WC gives the (11-20) surface of Cd2PCl in R3m (8.6 Å film) (remark: doubtful: it includes the strain energy of another functional's geometry) a surface energy of 0.29 J/m2.

PET-MAD-S 1.6 (machine-learned potential) gives the Hf6C5(110) surface in C2/m, No. 12 (d_slab = 9.4 Å) a surface energy of 2.85 J/m2.